tetragonal MnZnO2 (space group I-42d) was studied in r2SCAN+U, where its weak magnetisation μ0M equals 0.8 mT.